{"compound": "Sr₃CoO₅", "space_group": "#147", "method": "r²SCAN+U", "largest atomic magnetic moment [μB]": 2.96, "saturation magnetic polarisation Js [T]": 0.00, "energy by which FM order is favored over the best competing order [meV per magnetic atom]": -7}
{"compound": "CdCl2-type NiCl₂", "space_group": "#166", "method": "r²SCAN+U+rVV10 fit to orders, Monte Carlo", "Néel temperature TN from a fit to the energies of magnetic orderings [K]": 39, "measured": "Néel temperature = 52 K (heat capacity maximum)"}
{"compound": "AgCl", "space_group": "#194", "method": "PBE", "density [g/cm3]": 4.51, "ΔE vs. competing phases [meV/atom]": 12, "crystal binding energy relative to isolated atoms [eV per atom]": 2.44, "measured": "AgCl (Fm-3m): cohesive energy = 533.3 kJ/mol, or 2.7636 eV per atom (enthalpy of atomisation at 298 K); AgCl (face centered cubic, Fm-3m): density = 5.56 g/cm³"}
{"compound": "NiInSn2", "space_group": "P4/nmm", "method": "r2SCAN", "volume [A^3/atom]": 22}